First-principles data

With r2SCAN meta-GGA, we obtain for Sc$_3$TeSe (P2$_1$/m, #11) a shear modulus of 33 GPa and a Young's modulus of 86 GPa. With r2SCAN, against HSE06's band edges, we obtain for Nb substituting for W in WO$_3$ (Pbcm, #57) a defect's donor level, below the conduction-band bottom of 1.87 eV, a defect's acceptor level, above the valence-band top of 1.04 eV and a defect's deepest level, from the nearer band edge of 1.04 eV. With the study of adsorption in HSE06+D4 (starting from r2SCAN's structures), we obtain for the (101) surface of Pd4PbAs3 (Imm2) (remark: on one of two sides that nearly tie) an adsorption energy of H by HSE06+D4 of -0.19 eV and an adsorption energy of H less that of CO by HSE06+D4 of 0.58 eV. Calculations on HoGeSi (Cmcm, #63) with DFT-LDA yield a bulk modulus of 92 GPa.